Crystal & Symmetry & Method & Lowest zone-center optical phonon frequency (negative if imaginary) [cm^-1] \\
\hline
YCrGe3 & P63/mmc & PET-OMat-S (machine-learned potential) & 34.31 \\